Computed values

Formula  Case  Method  Remark  E<sub>B</sub>(Al 2p3/2) (adsorbate-free surface E<sub>vac</sub> = 0, calibrated to one experimental line) [eV]
α-Al<sub>2</sub>O<sub>3</sub> with a hydroxylated (1-102) facet carrying terminal OH at 4.1 nm⁻² and bridged OH at 4.1 nm⁻²  Al atom (in C2H6Al; bonded to 2 C, and to 2 O of the surface) of reacted AlMe3 (split into C2H6Al (on Al and O) and CH3 (on Al)), θ = 0.82 nm⁻²  HSE06 ΔSCF on r2SCAN+rVV10 geometries  its lab check passed, but had no case like this; its calibration, in a metal, may not carry over; other products may be lower  79.04